r2SCAN+rVV10 predicts that La5SiBi2 [Pnma] has a principal component of the electric field gradient at the silicon site of 1.57 ×10²¹ V/m², a Si quadrupolar asymmetry parameter η_Q of 0.22, a principal component of the electric field gradient at the bismuth site of -10.2 ×10²¹ V/m², a Bi quadrupolar asymmetry parameter η_Q of 0.54, a magnitude of the Bi quadrupole coupling constant of 104 MHz and a frequency of the uppermost Bi NQR line of 17.0 MHz.

r2SCAN with spin–orbit coupling predicts that Ra₃Nb₂VO₉ [P3̄m1] has a magnetocrystalline anisotropy constant of 0.023 MJ/m³ and a MAE of 0.030 meV per magnetic atom.